crystal & symmetry & system & method & relative change in the (001) interplanar spacing [%] \\
\hline
Zn₂SSe & P-4m2, No. 115 & ε_biax = -0.8% in the (001) plane & DFT-PBEsol & 0.948 \\